Computed values

Compound & Symmetry & Case & Method & Remark & Barrier to splitting gaseous H2 in r2SCAN [eV] & Barrier to splitting adsorbed H2 in r2SCAN [eV] & Transition-state energy for splitting H2 in r2SCAN [eV] & Energy of H2's fragments side by side in r2SCAN [eV] \\
\hline
BeS$_4$Zn$_3$ & I-42m, No. 121 & (102) surface & r2SCAN & on (102), next to S and Zn & 1.068 & 1.14 & 1.07 & 0.84 \\